Simulation summary

We ran r2SCAN on P1 S4 Sc6 (Cmcm) and found that its ε_2^inter(3 eV) is 3.8 and its ε_2^inter(5 eV) is 6.1.